Simulation summary

AM05 run on V3CrMoAl in I4/mmm, #139 (remark: doubtful: it includes the strain energy of another functional's geometry) finished: enthalpy of mixing ΔH_mix from the P4/mmm end members V3Cr2Al and V3Mo2Al = 15.03 meV atom⁻¹
r2SCAN-L run on V6Cr3MoAl2 in I4mm, #107 (remark: doubtful: it includes the strain energy of another functional's geometry) finished: enthalpy of mixing ΔH_mix from the P4/mmm end members V3Cr2Al and V3Mo2Al = 16.17 meV atom⁻¹